{"formula": "In3NPAs", "sg": "No. 156", "xc": "DFT (r2SCAN)", "volume per atom [Å³/atom]": 23.0}
{"formula": "Ta2NbVSi4", "sg": "No. 47", "xc": "DFT (PBE)", "volume per atom [Å³/atom]": 15.2}